Computed values

α-GaN, gallium-site strontium (Sr_Ga), charge +1, spin 1, about Cs symmetry, nucleus: Ga with 4 N at 1.91 to 1.96 Å, 1.96 Å from the atom with the most spin, mean of 2 alike by DD-PBE0 on HSE06 geometries (remark: the isotropic part lacks core polarization) => isotropic ⁶⁹Ga hyperfine coupling a -41.8 MHz, axial ⁶⁹Ga hyperfine coupling b (A∥ = a + 2b) -0.69 MHz